Computed values

Task: estimate the r2SCAN+SOC result for the (11-20) hexagonal GeIr2Mg4Si surface [P-6m2] (4.2 Å thick film).
Answer: work function Φ 3.87 eV

Q: What does DFT (PBEsol) give for the (11-20) surface of Ti2RhNiSb2 [R3m] (6.3 Å film)?
A: The average nearest-neighbor distance is 2.503 angstrom, the distance between the top and bottom atomic planes of the slab is 4.612 angstrom and the minimum nearest-neighbour distance is 2.409 angstrom.

Task: estimate the r2SCAN meta-GGA result for a vanadium substitutional on titanium in rhombohedral C5Cr2Ta2Ti [R3m] (1-in-4 replacement) (remark: not the ground state).
Answer: ΔE_sub 1.19 eV

Task: estimate the r2SCAN meta-GGA result for a neutral native magnesium interstitial (Mg_i) in triclinic Al2Au8Mg [P-1] (33-site supercell, all Δμ = 0 relative to the elemental phases).
Answer: ΔE_f -0.44 eV

Q: What does DFT-LDA give for the (101) tetragonal GeSY surface [P4/nmm] (10.3 Å thick film) (remark: doubtful)?
A: The work function Φ is 4.39 eV.

Task: estimate the DFT-LDA result for the (100) surface of Ag3Cu4 [I4/mmm] (4.2 Å film).
Answer: density of states within about 0.2 eV of the Fermi energy 0.277 states/eV per atom

Task: estimate the r2SCAN+SOC result for a lead substitutional on antimony (Pb_Sb) in hexagonal LaNiSb [P63/mmc] (1-in-8 replacement).
Answer: ΔE_sub 1.47 eV

Q: What does DFT (PBEsol) give for Cu substituting for Ni in Fe7Ni [P4/mmm] (1 in 4) (remark: doubtful)?
A: The density of states within about 0.4 eV of the Fermi energy is 1.275 states/eV per atom, the spin polarization near the Fermi level is 8.47 %, the net spin magnetisation per cell is 26.61 μB and the maximum site-projected spin moment is 1.833 μB.

Q: What does HSE06 hybrid DFT give for a germanium substitutional on silicon (Ge_Si) (site 1 of 2) in monoclinic YPS [P21/m] (1-in-8 replacement)?
A: The computed largest spacing between adjacent energy levels near the Fermi level is 6.743 eV and the computed energy separation between the highest filled and lowest empty states is 6.743 eV.

Task: estimate the DFT (PBEsol) result for the (100) surface of Ag7Al3 [P-1] (7.8 Å film).
Answer: surface energy 1.23 J m-2

Task: estimate the DFT (PBEsol) result for Y5SiSe5 [C2/m].
Answer: volume per atom 25.2 A^3/atom

Task: estimate the r2SCAN meta-GGA result for the (11-20) surface of Mg2SeTe [R-3m] (6.0 Å film).
Answer: CBM depth below vacuum 4.25 eV

Q: What does BEEF-vdW give for a neutral vacancy on the nitrogen sublattice (V_N) in orthorhombic InNTi3 [Cmmm] (30-site supercell, all Δμ = 0 relative to the elemental phases) (remark: doubtful: it includes the strain energy of another functional's geometry)?
A: The ΔE_f is 4.31 eV.

Task: estimate the r2SCAN meta-GGA result for a (100) film of Ag3Sn (about 9 Å thick ({11-20} on the underlying hexagonal axes), with Au for the outermost Ag) (remark: doubtful).
Answer: density of states within about 0.2 eV of the Fermi energy 0.431 states/eV per atom

Task: estimate the r2SCAN+rVV10 result for the (110) cubic CoFeTaTi surface [F-43m] (4.2 Å thick film) (remark: doubtful).
Answer: total magnetic moment per atom 0.13 Bohr magnetons per atom

Q: What does DFT (PBEsol) give for tetragonal AgPdZr4 [P4/mmm]?
A: The ΔH_f is -0.31 eV atom⁻¹.

Task: estimate the HSE12 result for the (110) orthorhombic La3Pd surface [Cmcm] (7.3 Å thick film) (remark: doubtful: it includes the strain energy of another functional's geometry).
Answer: surface energy 0.90 J m-2

Task: estimate the r2SCAN meta-GGA result for ScPd [Pm-3m].
Answer: density of states within about 0.4 eV of the Fermi energy 0.643 states/eV per atom

Task: estimate the r2SCAN meta-GGA result for a manganese substitutional on nickel (Mn_Ni) in tetragonal NiRh3Zn4 [P4/mmm] (1-in-4 replacement).
Answer: cell parameter a 2.987 angstrom, c lattice constant 11.70 angstrom, mean dopant-site bond length (CN = 8) 2.612 angstrom and relative change in volume per atom 1.332 %

Q: What does DFT (PBEsol) give for the (11-20) surface of Pd7Ag2 [P-31m] (9.6 Å film)?
A: The surface energy is 1.74 J m-2.

Q: What does DFT (PBEsol) give for tetragonal CoCr8 [I4/mmm]?
A: The cell parameter a is 8.420 angstrom and the c lattice constant is 2.819 angstrom.

Task: estimate the DFT (PBEsol) result for the (100) monoclinic ClNaO2 surface [C2/c] (11.6 Å thick film).
Answer: surface energy 0.18 J m-2

Task: estimate the EV93 result for the (10-10) surface of YbAgBi [P63mc] (8.3 Å film).
Answer: density of states within about 0.2 eV of the Fermi energy 0.098 states/eV per atom

Q: What does DFT-LDA give for MgSc3S [Pm-3m]?
A: The ΔH_f is -0.80 eV atom⁻¹.